Computed values

| Crystal | Symmetry | Functional | Remark | Result |
|---|---|---|---|---|
| LaAuO3 | R-3c | LDA | doubtful: it includes the strain energy of another functional's geometry | energy of formation -1.97 eV per atom |
| tetragonal CsRbH₂Cl₄ | I422, no. 97 | r2SCAN | doubtful | hole mass (harmonic mean over directions) 1.556 m_e |
| marcasite FeS2 | Pnnm | HSE06 | - | theoretical band gap 2.32 eV |
| tetragonal Mg₄P₂O | I4/mmm, no. 139 | r2SCAN | - | mean electron mass 0.33 electron masses |
| triclinic gold gallium telluride (AuGaTe₂) | P1, no. 1 | SevenNet-0+D3(BJ) (machine-learned potential) | - | volume 27.1 Å³ per atom |
| monoclinic Ba₂Ag₅SbSe₅S | Cm, no. 8 | SevenNet-0 (machine-learned potential) | without LO-TO splitting | top optical phonon 208 cm⁻¹ |
| tetragonal calcium nitride (CaN₂) | I4/mmm, no. 139 | PBEsol | without LO-TO splitting | top optical phonon 1569 cm⁻¹ |
| Mg2SnSiAs4 | I-4 | LDA | - | volume 24.9 Å³ per atom |
| cubic perovskite SrSiO₃ | - | DD-r2SCANH | - | theoretical band gap 6.25 eV |
| tetragonal intermetallic Pt₅Au | P4/mmm, no. 123 | r2SCAN | - | lowest optical phonon at the zone centre (negative if imaginary) 43.77 cm⁻¹ |
| tetragonal calcium magnesium rhodium nitride (CaMg₃Rh₄N₄) | I4/mmm, no. 139 | SevenNet-l3i5 (machine-learned potential) | - | bulk modulus 128 GPa |
| tetragonal Ga₄GeSb₂Te | I-42m, no. 121 | PET-MAD-S 1.6 (machine-learned potential) | without LO-TO splitting | top optical phonon 275 cm⁻¹ |
| tetragonal calcium gold arsenide (CaAuAs) | I4₁md, no. 109 | PET-OMAD-S (machine-learned potential) | without LO-TO splitting | top optical phonon 222 cm⁻¹ |
| cubic intermetallic Ti₂NbCu | Fm-3m, no. 225 | r2SCAN | - | density 6.737 g/cm³; mean distance to the nearest neighbour 2.723 Å; lattice constant a 6.288 Å; mean distance from the Cu site to its 8 nearest neighbours 2.723 Å |
| tetragonal cesium silver iodide (Cs₃Ag₂I) | P4/mmm, no. 123 | LDA | doubtful: it relaxed to a cell whose proportions differ from the given one's by over 8%; without LO-TO splitting | top optical phonon 85 cm⁻¹ |
| TaVN2 | P-6 | r2SCAN | doubtful | resistivity at 300 K 63.3 μΩ cm |